{"formula": "AgBrCl₂", "sg": "R3̄m, no. 166", "xc": "r²SCAN+rVV10", "average electron effective mass [m_0]": 0.44}
{"formula": "Sr₂CuO₂Br₂", "sg": "I4/mmm, no. 139", "xc": "r²SCAN+U+rVV10", "NN Cu–O separation [Å]": 1.99, "NN Sr–O separation [Å]": 2.59, "NN Cu–Br separation [Å]": 3.04}